| crystal | symmetry | case | theory | remark | substitution energy E_sub [eV] |
|---|---|---|---|---|---|
| CsCl-type AlRu | - | Co_Ru, substituted fraction x = 1/16 | SCAN+rVV10 | doubtful: it includes the strain energy of another functional's geometry | 0.35 |
| SiO2 | P1 | Cd substituting for Si (site 2 of 4), 1 in 8 | PET-OMat-S (machine-learned potential) | - | 9.93 |
| Cr₆HfP₄ | P-6m2 | As_P (6-fold site), substituted fraction x = 1/12 | GGA-PBEsol | doubtful: the cells may be in different spin or electronic states, so their differences needn't come from the stated change | 0.82 |
| orthorhombic perovskite ZrSrO₃ | Pnma | Rb_Sr, substituted fraction x = 1/8 | r²SCAN+D3(BJ)-ATM | - | 5.29 |
| InSc₄YN₆ | Pm | Pb_Sc (site 2 of 4), substituted fraction x = 1/16 | r²SCAN | - | 7.14 |
| AlB₆N₇ | C2 | In_B (site 3 of 3), substituted fraction x = 1/24 | r²SCAN+SOC | doubtful: it includes the strain energy of another functional's geometry | 7.21 |
| ScLaC | Pmmn | Sr_La, substituted fraction x = 1/12 | AM05 | doubtful: it includes the strain energy of another functional's geometry | 0.39 |
| GaZnHf₄N₂ | P-6m2 | Cd_Zn, substituted fraction x = 1/4 | BEEF-vdW | - | 0.37 |
| Ga₂In₃Sc₃N₈ | P2/m | Si_Ga (site 2 of 2), substituted fraction x = 1/4 | HSE | doubtful | 0.65 |
| CoPt2Al | P4/mmm | Pb substituting for Al, 1 in 8 | r²SCAN | doubtful: the cells may be in different spin or electronic states, so their differences needn't come from the stated change | 2.43 |
| Sc3Zn4Si2 | P31m | Ga substituting for Si, 1 in 6 | optB88-vdW | doubtful: it includes the strain energy of another functional's geometry | 0.03 |
| beta-MoZnO₄ | - | W_Zn, substituted fraction x = 1/4 | BEEF-vdW | doubtful: it includes the strain energy of another functional's geometry | 0.70 |